First-principles data

crystal	system	functional	remark	result
perovskite SrTiO3 with 6 Sn for Ti in 8 formula units	one quasi-random cell, stress-free, space group P21, pseudocubic axes a ≤ b ≤ c, single domain at 0 K and fixed strain	DFT-LDA	not checked against measurements; omits the quantum motion that keeps real SrTiO3 non-polar	secant permittivity along a between ±1 MV/cm 23.3; a-axis polarisation induced by a field of 1 MV/cm 1.97 μC cm⁻²; energy storage density (ESD) for a field of 1 MV/cm parallel to a 0.99 J/cm³
anatase (TiO<sub>2</sub>)_16 containing 1 substitutional Te at Ti positions	stress-free, space group P-4m2, the ideal anatase cell's axes a ≤ b, single domain at 0 K and fixed strain	DFT-LDA	the same calculation in r2SCAN+rVV10 missed its lab check; functionals give different space groups; the gap is narrow, which makes responses unsure	large-signal ε<sub>r</sub> (E ∥ b, ±1 MV/cm) 64.2; electric-field-induced polarisation in the b direction under 1 MV/cm 5.60 μC cm⁻²; energy storage density at 1 MV/cm along b 2.78 J/cm³
Zr-doped SrTiO<sub>3</sub> perovskite (1 Zr replacing Ti per 4 f.u.)	(111) film at 0% biaxial strain, space group P1, pseudocubic axes a ≤ b ≤ c, single domain at 0 K and fixed strain	GGA-PBEsol	the same calculation in r2SCAN+rVV10 missed its lab check; for one orientation of the dopants; seems to include a switch that may be irreversible; the cell is polar, so this may be a frozen ferroelectric's response; omits the quantum motion that keeps real SrTiO3 non-polar	through-thickness large-signal dielectric constant κ for a ±1 MV/cm field swing 179; out-of-plane ΔP at 1 MV/cm (stiffer polarity) 5.72 μC cm⁻²; out-of-plane energy storage density at 1 MV/cm (stiffer polarity) 2.77 J/cm³
SrTiO<sub>3</sub> (perovskite)	-1% biaxially strained (001) film, I4cm structure, pseudo-cubic axes a ≤ b, single-domain fixed-strain response at 0 K	DFT-LDA	the same calculation in r2SCAN+rVV10 missed its lab check; functionals disagree on how polar it is; seems to include a switch that may be irreversible; the cell is polar, so this may be a frozen ferroelectric's response; omits the quantum motion that keeps real SrTiO3 non-polar	through-thickness large-signal dielectric constant κ for a ±1 MV/cm field swing 223; out-of-plane ΔP at 1 MV/cm (stiffer polarity) 13.24 μC cm⁻²; out-of-plane energy storage density at 1 MV/cm (stiffer polarity) 4.81 J/cm³